[transition-state theory on r2SCAN+rVV10] a single Pb adatom on bare TiN(100) (remark: this method missed its lab check on barriers; the program warned about an electronic state): rate per path of hopping in the easiest direction (25 °C) = 59 s⁻¹, rate per path of hopping in the easiest direction (100 °C) = 6800 s⁻¹, rate per path of hopping in the easiest direction (250 °C) = 1.5e+06 s⁻¹, rate per path of hopping in the easiest direction (400 °C) = 3e+07 s⁻¹